a substitutional fluorine impurity (F_O) in amorphous In-Ga-Zn-O of composition In:Ga:Zn = 1:2:1 (at an O site originally bonded to Ga at 1.82 Å, Ga at 1.90 Å, In at 2.20 Å) was studied in HSE06 hybrid DFT (remark: a learned potential made the glass; not checked against measurements; one site in one model; the ion has left its site, so it's more like an interstitial near a neutral vacancy), where its charge-state transition level (1+/1−) under the CBM equals -0.67 eV. Within HSE06 hybrid DFT, holes self-trapped as a peroxide in the +2 charge state in amorphous indium zinc oxide (In:Zn atomic ratio 2:1) (on atoms within a few Å of an O site at the top of the valence band, originally bonded to Zn at 1.90 Å, Zn at 1.91 Å, Zn at 1.98 Å, Zn at 2.11 Å) (remark: a learned potential made the glass; not checked against measurements, and a related check on crystals missed; one site in one model) is found to have a charge-state transition level (2+/0) under the CBM of 1.27 eV and a charge-state transition level (2+/0) referenced to the VBM of 0.70 eV.